Calculated properties

At the GGA-PBEsol level, Hf3Ge2 (P4/mbm) shows a shear modulus μ of 92 GPa and a Young's modulus E of 227 GPa.
According to r²SCAN+rVV10, Mg4Mo2O9 (P-3c1) has an atomic volume of 10.4 Å³ per atom.
According to r²SCAN, from the elastic constants, orthorhombic Ti₃GeO₈ (C222, no. 21) has a compressional wave speed in the polycrystal of 8.28 km s⁻¹, a polycrystalline transverse sound velocity of 4.01 km s⁻¹ and a Debye temperature θD calculated from elastic constants of 594 K.
According to HSE06, orthorhombic Nd₂BaO₄ (Pnma, no. 62) (remark: 4f levels left out) has a computed minimum direct band gap of 4.54 eV and a computed Eg^SOC of 4.53 eV.